| crystal | space group | system | theory | γ_surf [J m-2] |
|---|---|---|---|---|
| CoAuO₂ (cobalt gold oxide) | P6₃/mmc, No. 194 | (101̄0) face, no spin | DFT (r2SCAN) | 1.30 |
| As2Se3 | C2/m | (20-1) surface | r2SCAN+D4 | 0.24 |